According to optB88-vdW//r2SCAN+rVV10, the reaction [C5H7O2]* + Hf(MeCp)2Me2 → Me* + [C5H7O2]Hf(MeCp)2Me* (Hf(MeCp)2Me2 = dimethylbis(methylcyclopentadienyl)hafnium) at a full inhibitor layer of acetylacetone (enol) (bound by Hacac + OH* → C5H7O2* + H2O; 3.3 per nm²) on a-HfO₂ with a surface OH coverage of 6.7 per nm² (1.19 nm² periodic slab model) (remark: not checked against measurements; from a constrained structure, not a true saddle; one patch of a glass that a learned potential made) has an apparent activation energy relative to the separated reactants of 1.94 eV and an activation energy from the adsorbed state of 2.90 eV.

According to transition-state theory on r2SCAN+rVV10, tricarbonyl(1,3-cyclohexadiene)ruthenium adsorbed on a full inhibitor layer of aniline (bound by aniline → C6H6N* + ½ H2; 4.5 per nm²), less one molecule per cell, on bare TiN(100) (1.78 nm² cell, gas at 10 Pa) (remark: not checked against measurements; with estimated vibrations) has a log10(θ) at adsorption-desorption equilibrium for the intact molecule, 250 °C, reactions ignored of -9.3.